Simulation summary

wurtzite ZnO (P63mc), Ag on Zn's site next to Ga on Zn's site, charge +1, spin 1/2, about C1 symmetry, nucleus: O with 3 Zn at 1.93 to 1.99 Å and 1 Ag at 2.08 Å, 2.08 Å from the atom with the most spin; DD-PBE0 on HSE06 geometries; ¹⁷O isotropic hyperfine coupling constant: -20.3 MHz; anisotropic ¹⁷O hyperfine coupling constant b (A∥ = a + 2b): -23.8 MHz; eQV_zz/h at the ¹⁷O nucleus: -1.87 MHz; net unpaired spin inside the atomic Voronoi polyhedron: 0.141 electrons
bare β-Si3N4(0001), C atom (bonded to 3 H and Si; C-Si 1.86 Å) of intact adsorbed SiMe3(NHSiMe3), coverage 0.67 per nm²; r2SCAN ΔSCF on r2SCAN+rVV10 geometries (remark: its lab check passed, but had no case like this; the surface is metastable, as it has a lower form; at best metastable, as a reacted form is lower); C 1s core ionization energy (relative to the vacuum level of the surface with no adsorbate, calibrated using one experimental peak): 289.55 eV
GaAs, O-Ga pair (O_As–Ga_As), charge +1, C1 symmetry; r²SCAN (remark: the ground state's spin is unsure; the cell may be too small); average O–Ga bond length (3 bonds of the defect O, 64-site supercell, single k-point): 1.995 Å; total spin magnetic moment: 0 μ_B
CH₂N* → HCN* + H* step on the (001) face of Al/Cu-terminated η2-CuAl, indexed with b < c < a; rev-vdW-DF2 (remark: not checked against measurements); ΔrE for separately adsorbed species: 0.61 eV
decomposition of surface-bound Ir(CH₂CHCH₂)(CO)₃ to surface-bound Ir(CH₂CHCH)(CO)₃ and H on Ir(111) with 5.6 coadsorbed CO per nm², 1.61 nm² cell; harmonic transition-state theory on optB88-vdW//rev-vdW-DF2 (remark: the same calculation in rev-vdW-DF2 missed its lab check on clean surfaces' barriers; a bond is so stretched that an adsorbate may be little more than its pieces; a ligand is bound by another atom than usual; an adsorbed state may be short-lived; the barrier may be far too high, as the path may not begin at the reactant's lowest pose; may be too fast, as any rise to the separated fragments isn't counted); lg(k_fwd/s⁻¹) at 200 °C: 3.7; lg(k_fwd/s⁻¹) at 300 °C: 5.3; lg(k_fwd/s⁻¹) at 400 °C: 6.4
reaction Rh(CH2CHCH2)(CO)2* → Rh(CH2CHCH2)(CO)* + CO* on Si-terminated MnP-type RhSi(011) (axes b < a < c) precovered with 12.6 H per nm², 1.58 nm² cell; optB88-vdW//rev-vdW-DF2 (remark: the same calculation in rev-vdW-DF2 missed its lab check on clean surfaces' barriers; the layer rearranges into a higher form than its reference, and a lower one may exist; the surface itself rearranges; no saddle was found on the path); Ea along the proposed path (from the adsorbed reactant): 1.01 eV
•Ge≡O3 defect near the GeO₂/Ge(001) interface, 3.7 Å into the amorphous GeO2 from interface 2, total charge 0, reaction: Ge-H + HCl → Ge-Cl + H2; HISS (remark: one path at one site in one model; not checked against measurements); barrier height for the reverse reaction: 2.31 eV
amorphous In-Ga oxide (In:Ga = 2:1), O atom (bonded to 3 In and 1 Ga; 2.73 Å from the defect) at an O vacancy with one H 2.8 Å away (charge -1; as H on metal; the missing O was bonded to 2 In and 2 Ga; the metals nearest to the vacant site are In at 1.8 Å, Ga at 1.9 Å, In at 2.2 Å, Ga at 2.5 Å and Ga at 3.6 Å); r²SCAN (remark: such values missed their lab check; a learned potential made the glass; metals trap two of the electrons, and in HSE06 such forms are almost never as stable as charge +1; includes a lasting rearrangement of the glass); C_Q(¹⁷O): 3.38 MHz; quadrupolar asymmetry: 0.21
baddeleyite-type HfO₂, Hf-site As (As_Hf), charge +1; GGA-PBEsol; separation between arsenic and its 4th closest neighboring oxygen atom: 1.91 Å; As–O stretching force constant for the 4th nearest O atom: 3.6 eV/Å²; separation between arsenic and its 5th closest neighboring oxygen atom: 1.94 Å; As–O stretching force constant for the 5th nearest O atom: 2.6 eV/Å²; separation between arsenic and its 6th closest neighboring oxygen atom: 2.04 Å; As–O stretching force constant for the 6th nearest O atom: -2.4 eV/Å²
polar orthorhombic (Pca21) Hf0.5Zr0.5O2 with Ce on 12.5% of the cation sites, (111) film at +2% biaxial strain, one quasi-random Hf14Zr14Ce4O64 cell, lowest unconstrained path found for polarization reversal in 32 formula units; HSE06 on r2SCAN+rVV10 geometries; calculated energy band gap (at the transition state): 3.86 eV
the reaction WO2Cl2* → WO2Cl* + Cl* on Si-terminated tetragonal WSi2(112) precovered with 12.9 O per nm², 1.24 nm² cell; r2SCAN+rVV10//rev-vdW-DF2 (remark: the same calculation in rev-vdW-DF2 missed its lab check on clean surfaces' barriers; the surface itself rearranges; may include a further rebuilding of the surface; any barrier to entering the layer is left out); apparent activation energy relative to the gas-phase reactant: -0.21 eV
one Si atom on free-standing monolayer h-BN with a 21.8° tilt boundary of pentagons and heptagons, with B-B bonds, the relaxed defect's two sides differ, and one is called the upper, where it lands from below; r2SCAN+rVV10; perpendicular height above the median plane of the sheet: -1.64 Å; net atomic charge of Si from Bader analysis: 0.81 e; local magnetic moment of Si (PAW sphere): 0.00 μ_B; minimum Si(guest)–N(sheet) distance: 2.07 Å; minimum Si(guest)–B(sheet) distance: 2.19 Å; greatest distance by which a membrane atom is displaced: 0.33 Å
nitrided SiO2 on 4H-SiC(11-20), Si atom (bonded to 1 H at 1.75 Å and 4 C at 1.90 to 1.96 Å; bonded to the added H; 5.2 Å into the 4H-SiC from the interface) at interstitial H (charge -1; 3.8 Å into the 4H-SiC from the interface) in a stack; r2SCAN ΔSCF on HSE06 geometries (remark: atoms' shifts narrowly missed their lab check; one small model of the interface; the frozen core made Si's shifts 12% too large in test molecules); Si 2p binding energy shift with respect to the average in the interior of defect-free 4H-SiC: -0.57 eV
chlorinated α-Al₂O₃(0001) surface with 5.1 nm⁻² terminal Cl and 5.1 nm⁻² bridging OH, N atom (in C9H24HfN3; bonded to 2 C and Hf) of the adsorbed product of the step O-H* + Hf(NEtMe)4 → O-Hf(NEtMe)3* + HNEtMe, coverage 0.73 per nm²; HSE06 ΔSCF on r2SCAN+rVV10 geometries (remark: its lab check passed, but had no case like this; the product may have lower forms); N 1s core ionization energy (relative to the vacuum level of the surface with no adsorbate, calibrated using one experimental peak): 404.87 eV
adsorbate-free Mo (110) facet, surface Mo atom (bonded to H and 10 Mo; level with the adsorbate-free surface's top heavy atom; one of 2 alike) beside reacted SiH3Cl (split into SiH2 (on Mo), H (on Mo) and Cl (on Mo)), coverage 0.89 per nm²; r2SCAN ΔSCF on r2SCAN+rVV10 geometries (remark: its lab check passed, but had no case like this; other products may be lower); Mo 3d5/2 core-level binding energy relative to EF (calibrated against one experimental peak): 227.75 eV; Mo 3d5/2 relative binding energy (substrate line set to zero): -0.15 eV; Mo 3d5/2 CLS in the initial-state approximation, relative to the substrate peak: -0.06 eV; core-hole screening contribution to the Mo 3d5/2 BE shift relative to the substrate signal: -0.09 eV
an O vacancy near the interface of orthorhombic HfO2(100) on amorphous Al2O3, 5.9 Å into the orthorhombic HfO2 from interface 1, at a site bonded to 3 Hf; TASK (remark: one site in one model; shallow levels aren't counted; the defect moves or rebonds away from this site); q_stable at EF = E_VBM of orthorhombic HfO₂: 2 e; q_stable at EF = E_CBM of orthorhombic HfO₂: -2 e
MgO, B-Al pair (B_Mg–Al_Mg), charge +2, Cs symmetry, local vibrational mode: the 3rd highest of 4, mostly of atoms other than the defect's B and Al; PBEsol at r2SCAN's lattice (remark: its lab check passed, but had no case like this); vibrational wavenumber in the harmonic approximation using a cell with 78 sites and a single k point: 842 cm^-1
H-Si(111) with one Si-H bond on each topmost Si atom, recoil ejection of H from the surface, kick 50° from the outward normal at a random open azimuth to the H atom, which has 1 H-Si bond to the surface and is outermost, 1.15 nm² cell at 0 K; r²SCAN (remark: this method missed its lab check on differences between elements' cohesive energies); unrelaxed removal energy of neutral H (all atoms fixed): 3.51 eV
m-ZrO₂, Nb-C pair (Nb_Zr–C_O), charge +3, at a 3-fold site of O, C1 symmetry; r²SCAN; mean separation of the defect's carbon atom from 2 neighbouring oxygen atoms: 1.487 Å; total spin magnetic moment: 0 μ_B
polar Pca2₁ phase of HfO₂ with 3.12 cat.% Si and 3.12 cat.% Ce, stress-free, one quasi-random Hf30SiCeO64 cell, uniform polarization reversal with oxygen crossing the cation planes, through Pbcm; DFT-LDA (remark: the same calculation in r2SCAN+rVV10 missed its lab check; real films switch at far lower fields); theoretical intrinsic coercivity from the steepest slope of the polarization-reversal path, forward: 20.1 MV/cm; homogeneous-switching coercive field from the path's steepest slope, backward: 18.8 MV/cm
gas-phase abstraction MoH2(EtCp)2 + OH → MoH2(cyclo[C(CHCH3)CHCHCHCH])(EtCp) + H2O; transition-state theory with Eckart tunneling on ωB97M-V//ωB97X-D3(BJ) (remark: not checked against measurements; overstated, as the saddle lies below the reactants); log10(k∞/cm³ molecule⁻¹ s⁻¹) at 100 °C: -9.3; log10(k∞/cm³ molecule⁻¹ s⁻¹) at 200 °C: -9.6; log10(k∞/cm³ molecule⁻¹ s⁻¹) at 300 °C: -10.1; log10(k∞/cm³ molecule⁻¹ s⁻¹) at 400 °C: -10.4
intermediate in the aqueous cleavage of the Si-C bond of Si(OH)3-CH3 (a cluster model of a low-k organosilicate) by HF, 4 further explicit waters, etchant at 1 mol/L, associative path; at this point: adduct; B3LYP-D4/C-PCM; Si-C bond distance (bond to the leaving group): 1.865 Å; interatomic distance between Si and F in the new bond: 1.724 Å; entering group–reaction centre–leaving group bond angle: 96 deg
Au adatom on Mg(0001); RPBE (remark: the same calculation in r2SCAN+rVV10 missed its lab check on barriers); hopping barrier along the easiest diffusion direction: 0.049 eV; activation energy for adatom exchange with a surface atom: 0.555 eV
SiF* + * → F* + Si* on Pt(111), with * a surface site; r2SCAN+rVV10//rev-vdW-DF2 (remark: not checked against measurements); ΔrE for separately adsorbed species: 2.59 eV